{"compound": "SbAs3Se6", "space_group": "P21/m", "system": "-0.8% [100] uniaxial strain", "method": "HSE06+D3", "distance from antimony to the furthest atom in its first coordination sphere [Å]": 2.662, "mean transverse normal strain [%]": 0.287}
{"compound": "Lu2Sc6SbAs7", "space_group": "Imm2", "system": "+1% [010] uniaxial strain", "method": "r²SCAN", "distance from antimony to the furthest atom in its first coordination sphere [Å]": 2.903, "mean transverse normal strain [%]": -0.182}
{"compound": "La6SbBi5", "space_group": "C2/m", "system": "-1.5% [100] uniaxial strain", "method": "r²SCAN", "distance from antimony to the furthest atom in its first coordination sphere [Å]": 3.296, "mean transverse normal strain [%]": 0.457}
{"compound": "In5P2Bi2Sb", "space_group": "C2", "system": "(001)-plane biaxial strain: +0.75%", "method": "r²SCAN", "distance from antimony to the furthest atom in its first coordination sphere [Å]": 2.856, "strain along the (001) plane normal [%]": -0.730}
{"compound": "Sb2STe2", "space_group": "P2/m", "system": "-1% [010] uniaxial strain", "method": "HSE06+D3", "distance from antimony to the furthest atom in its first coordination sphere [Å]": 3.205, "mean transverse normal strain [%]": 0.281}
{"compound": "GaB4As3PSb", "space_group": "P1", "system": "(100)-plane biaxial strain: +2%", "method": "r²SCAN", "distance from antimony to the furthest atom in its first coordination sphere [Å]": 2.326, "strain along the (100) plane normal [%]": -0.736}
{"compound": "B8P6SbAs", "space_group": "Amm2", "system": "-1.2% [001] uniaxial strain", "method": "HSE06", "distance from antimony to the furthest atom in its first coordination sphere [Å]": 2.177, "mean transverse normal strain [%]": 0.234}
{"compound": "Ga4Al3InAs6Sb2", "space_group": "Cm", "system": "+1.2% uniaxial strain along [100]", "method": "HSE06", "distance from antimony to the furthest atom in its first coordination sphere [Å]": 2.719, "mean transverse normal strain [%]": -0.317}
{"compound": "Al5NAs2Sb2", "space_group": "Cm", "system": "at a pressure of 2 GPa", "method": "r²SCAN", "distance from antimony to the furthest atom in its first coordination sphere [Å]": 2.637, "volume change [%]": -3.212}
{"compound": "Bi2SbS2", "space_group": "C2/m", "system": "+1.5% biaxial strain in the (001) plane", "method": "HSE06", "distance from antimony to the furthest atom in its first coordination sphere [Å]": 3.751, "strain along the (001) plane normal [%]": -1.196}
{"compound": "Cu6BiSbSe8", "space_group": "Amm2", "system": "(001)-plane biaxial strain: +2.4%", "method": "r²SCAN", "distance from antimony to the furthest atom in its first coordination sphere [Å]": 2.707, "strain along the (001) plane normal [%]": -3.540}
{"compound": "MoPSb", "space_group": "Cmc21", "system": "(100)-plane biaxial strain: -1.6%", "method": "r²SCAN", "distance from antimony to the furthest atom in its first coordination sphere [Å]": 2.771, "strain along the (100) plane normal [%]": 1.181}
{"compound": "InGa2P2Sb", "space_group": "Imm2", "system": "(010)-plane biaxial strain: +1%", "method": "r²SCAN", "distance from antimony to the furthest atom in its first coordination sphere [Å]": 2.766, "strain along the (010) plane normal [%]": -0.532}
{"compound": "SbAlCl6", "space_group": "C2/m", "system": "+0.5% biaxial strain in the (010) plane", "method": "HSE06+D3", "distance from antimony to the furthest atom in its first coordination sphere [Å]": 2.317, "strain along the (010) plane normal [%]": -0.040}
{"compound": "Sr4MgZnSb4", "space_group": "Cm", "system": "+0.75% biaxial strain in the (001) plane", "method": "r²SCAN", "distance from antimony to the furthest atom in its first coordination sphere [Å]": 3.477, "strain along the (001) plane normal [%]": -0.900}
{"compound": "SbSe", "space_group": "Imm2", "system": "(010)-plane biaxial strain: -4.5%", "method": "r2SCAN+D3(BJ)", "distance from antimony to the furthest atom in its first coordination sphere [Å]": 2.949, "strain along the (010) plane normal [%]": 1.379}
{"compound": "In5AlP4Sb2", "space_group": "Cm", "system": "-1% [010] uniaxial strain", "method": "r²SCAN", "distance from antimony to the furthest atom in its first coordination sphere [Å]": 2.831, "mean transverse normal strain [%]": 0.259}
{"compound": "Fe5SbAs3", "space_group": "Imm2", "method": "GGA-PBEsol", "distance from antimony to the furthest atom in its first coordination sphere [Å]": 2.592}
{"compound": "Fe2BiSbO8", "space_group": "Immm", "method": "HSE06", "distance from antimony to the furthest atom in its first coordination sphere [Å]": 1.997}
{"compound": "AgSbS16F6", "space_group": "C2/c", "system": "at 2 GPa", "method": "r2SCAN+D3(BJ)", "distance from antimony to the furthest atom in its first coordination sphere [Å]": 1.900, "volume change [%]": -9.667}
{"compound": "Sb4As2TeS3", "space_group": "Cm", "system": "-1.6% [010] uniaxial strain", "method": "HSE06+D3", "distance from antimony to the furthest atom in its first coordination sphere [Å]": 2.815, "mean transverse normal strain [%]": 0.666}
{"compound": "Al3BAs3Sb", "space_group": "Amm2", "system": "-2% uniaxial strain along [001]", "method": "HSE06", "distance from antimony to the furthest atom in its first coordination sphere [Å]": 2.639, "mean transverse normal strain [%]": 0.627}
{"compound": "In2GaAlSb4", "space_group": "Amm2", "system": "(001)-plane biaxial strain: +1%", "method": "r²SCAN", "distance from antimony to the furthest atom in its first coordination sphere [Å]": 2.825, "strain along the (001) plane normal [%]": -1.000}
{"compound": "Sc4SbS2", "space_group": "Cmcm", "method": "r²SCAN", "distance from antimony to the furthest atom in its first coordination sphere [Å]": 2.969}
{"compound": "La4PSbAs2", "space_group": "Cmmm", "system": "(001)-plane biaxial strain: -1.5%", "method": "r²SCAN", "distance from antimony to the furthest atom in its first coordination sphere [Å]": 3.199, "strain along the (001) plane normal [%]": 1.081}
{"compound": "In6NSb2PAs2", "space_group": "Cm", "system": "(001)-plane biaxial strain: +1.2%", "method": "r²SCAN", "distance from antimony to the furthest atom in its first coordination sphere [Å]": 2.926, "strain along the (001) plane normal [%]": -1.250}
{"compound": "Cs4Mg2Cd2Sb3As", "space_group": "Fmm2", "system": "at a pressure of 2 GPa", "method": "r²SCAN", "distance from antimony to the furthest atom in its first coordination sphere [Å]": 2.936, "volume change [%]": -7.638}
{"compound": "RhSbS", "space_group": "Pmn21", "method": "r²SCAN", "distance from antimony to the furthest atom in its first coordination sphere [Å]": 2.565}
{"compound": "BaLaNiSbO6", "space_group": "Cm", "system": "at 4 GPa", "method": "HSE06", "distance from antimony to the furthest atom in its first coordination sphere [Å]": 1.988, "volume change [%]": -2.534}